Calculated properties

When MgCd2Zn3O6 in P3m1 is calculated with HSE06, the calculated minimum direct band gap is 1.437 eV.